Calculated properties

Compound, Symmetry, Theory, Remark, Energy of mixing from MgO and BaO in the Fm-3m structure [meV/atom]
Ba₃MgO₄, Pm3̄m, HSE06 hybrid DFT, doubtful: the cell and its end members may not have kept one structure, 389.5